First-principles data

[r2SCAN] amorphous Ga-Zn-O with Ga:Zn = 2:1, Zn atom (bonded to 4 O; to 3 O without the defect; 3.99 Å from the defect) at an O vacancy with one H 4.1 Å away (charge -1; as H on metal; the missing O was bonded to 2 Ga and 1 Zn; the metals nearest to the vacant site are Zn at 1.3 Å, Ga at 1.4 Å, Ga at 2.5 Å, Ga at 3.3 Å and Ga at 3.7 Å) (remark: not checked against measurements; a learned potential made the glass; metals trap two of the electrons; includes a lasting rearrangement of the glass; without the cell's charged background, about 0.2 eV higher per unit of positive charge; with the core hole its sign may differ): initial-state Zn 1s core-level binding energy shift relative to the Zn average in the defect-free film = 0.15 eV, initial-state ΔBE(Zn 1s) vs. the same atom without the defect = -0.62 eV
[r2SCAN] cubic Y2O3 in Ia-3, Hf on Y's site, on the Y site with 6 O neighbours at a mean 2.28 Å, net spin 0 μB at charge +1 and 1 μB at charge 0, in a metastable form at charge +1 (remark: from an extrapolated curve; such barriers missed their lab check, and real ones can be far lower): classical thermal barrier for electron capture from the 1D configuration-coordinate model, starting charge state +1 = 0.17 eV, non-radiative electron-capture barrier by Marcus theory, starting from charge state +1 = 0.17 eV
[HSE06] ordered Hf0.5Zr0.5O2 in Pc, Sb_{Hf}, net spin 1 μB at charge -2 and 0 μB at charge -3, in a metastable form at charge -3 (remark: one charge is never the lowest (negative U); the same atoms are lower as another defect): generalized coordinate change ΔQ, charge states -2/-3 = 5.88 amu^½ Å, ΔR_max between charge states -2 and -3 = 0.44 Å
[r2SCAN+rVV10] a-Si3N4 with 4.3 NH2/nm² and 4.3 NH/nm², etch step (*N)2(*NH)Si(NH2) + HF(g) → (*N)(*NH)SiF(NH2) + *NH (HF breaking the Si-N back bond (to *N), with a neighbouring group of the surface as the proton's relay), at the Si that starts bonded to N at 1.71, N at 1.71, N at 1.81 and N at 1.85 Å, whose 1.85 Å bond breaks, 1.16 nm² cell (remark: not checked against measurements; its edge-sharing tetrahedra may be unusually reactive; one patch of a glass that a learned potential made; one site of one small amorphous model; the surface is metastable, as it has a lower form): E_rxn (product minus isolated reactants) = -2.26 eV
[RPBE ΔSCF on r2SCAN+rVV10 geometries] bare Mo(110) surface, surface Mo atom (bonded to 10 Mo, and to O and C of the adsorbate; level with the adsorbate-free surface's top heavy atom; one of 4 alike) beside intact adsorbed dicobalt hexacarbonyl tert-butylacetylene, coverage 0.65 per nm² (remark: its lab check passed, but had no case like this; partly dissociated, with a bond stretched by over 18%): Mo 3d5/2 BE (vs. EF, one-point calibration to experiment) = 227.82 eV, Mo 3d5/2 BE shift from the substrate signal = -0.07 eV
[r2SCAN+rVV10] OH/H-terminated Si0.5Ge0.5(100) (OH on Si and H on Ge in each dimer, alternating sides of the row), etch step (*GeH)(*Si)2Si(OH) + HF(g) + H2O(g) → (*Si)2SiF(OH) + *GeH2 + H2O(g) (HF breaking the Si-Ge dimer bond, with H2O as the proton's relay), at the Si that starts bonded to O at 1.66, Si at 2.35, Si at 2.36 and Ge at 2.47 Å, whose 2.47 Å bond breaks, 1.22 nm² cell (remark: its k-points omit Γ, so the gap may be too wide; one random arrangement of the alloy): slab valence band maximum (VBM) including surface states, relative to vacuum, before reaction = -4.72 eV, energy of the lowest unoccupied state of the initial slab, referenced to vacuum = -3.23 eV, E_HOMO of the reacted slab (E_vac = 0, any gas product removed) = -4.84 eV, position of the slab's lowest empty electronic level after the step and loss of any gaseous product (vacuum level set to zero) = -3.27 eV
[optB86b-vdW on r2SCAN geometries] TaN in P-62m, Cd on N's site (remark: not checked against measurements; may not be converged with the cell's size): E_sol(Cd) vs. bulk Cd and N2 = 11.43 eV
[transition-state theory with Eckart tunneling on ωB97M-V//ωB97X-D3(BJ)] gas-phase abstraction Rh(MeCp)(chd) + NH2 → Rh(cyclo[C(CH2)CHCHCHCH])(chd) + NH3, chd: 1,3-cyclohexadiene (remark: not checked against measurements): log₁₀[k∞(100 °C)/(cm³ molec⁻¹ s⁻¹)] = -16.8, log₁₀[k∞(200 °C)/(cm³ molec⁻¹ s⁻¹)] = -16.3, log₁₀[k∞(300 °C)/(cm³ molec⁻¹ s⁻¹)] = -15.9, log₁₀[k∞(400 °C)/(cm³ molec⁻¹ s⁻¹)] = -15.5